Simulation summary

According to WC, rhodium substituting for ruthenium (next to 3 Ge, 6 Ru and 4 Si) in ordered RuGe0.5Si0.5 (space group P21) (1 in 16) (remark: doubtful: it includes the strain energy of another functional's geometry) has a substitution energy of -0.24 eV.

At the PBEsol level, F substituting for O (next to 2 Ti) in BaPbTi2O6 (space group I4mm) (1 in 24) shows a substitution energy of -0.36 eV.

At the r2SCAN+rVV10 level, P substituting for N (site 3 of 4) in Hf8N5 (space group P-4m2) (1 in 10) (remark: doubtful: it includes the strain energy of another functional's geometry) shows a substitution energy of 3.29 eV.

According to LDA, tantalum substituting for molybdenum (site 2 of 2) in ordered W0.25Mo0.75Se2 (space group P-6m2) (1 in 9) (remark: doubtful: it includes the strain energy of another functional's geometry) has a substitution energy of -0.31 eV.

At the LDA level, tin substituting for gallium (site 2 of 3) in ordered In0.25Ga0.75Sb (space group R3m) (1 in 12) (remark: doubtful) shows a substitution energy of 0.58 eV.

According to MACE-MPA-0 (machine-learned potential), silver substituting for zinc in Mg2ZnS3 (space group Immm) (1 in 5) has a substitution energy of 1.36 eV.

At the PET-MAD-S 1.6 (machine-learned potential) level, bismuth substituting for tellurium (site 5 of 7) in W2Mo2SeTe7 (space group Pm) (1 in 14) (remark: doubtful: it includes the strain energy of another functional's geometry) shows a substitution energy of 1.18 eV.

According to SevenNet-0 (machine-learned potential), Sb substituting for Ge in Cu2FeGeS4 (space group I-42m) (1 in 4) (remark: not the ground state) has a substitution energy of 0.72 eV.

At the MACE-MPA-0 (machine-learned potential) level, silver substituting for silicon in rutile-type SiO2 (1 in 8) shows a substitution energy of 10.29 eV.

At the PET-OMAD-S (machine-learned potential) level, molybdenum substituting for niobium in cubic Laves phase NbCr2 (1 in 8) shows a substitution energy of 0.29 eV.

At the PET-OMat-S (machine-learned potential) level, bismuth substituting for selenium (site 2 of 2) in SnGe4Se2Te3 (space group Cm) (1 in 6) shows a substitution energy of 1.17 eV.

According to PBE, chlorine substituting for sulfur (site 1 of 3) in ordered ZrS1.5Se0.5 (space group P3m1) (1 in 12) (remark: doubtful: it includes the strain energy of another functional's geometry) has a substitution energy of -0.27 eV.

According to PBEsol, niobium substituting for tantalum in AgTaS3 (space group Cmcm) (1 in 6) has a substitution energy of 0.01 eV.

According to r2SCAN+D3(BJ), C substituting for N (next to 4 In, 1 Sc and 1 Y) in YScInN3 (space group I4mm) (1 in 15) has a substitution energy of 3.44 eV.

According to PBEsol, In substituting for Al in delafossite AgAlO2 (space group R-3m) (1 in 7) (remark: doubtful: it includes the strain energy of another functional's geometry) has a substitution energy of 4.44 eV.

According to r2SCAN+rVV10, aluminum substituting for tin (next to 6 S) in SnSSe (space group P3m1) (1 in 8) has a substitution energy of -0.49 eV.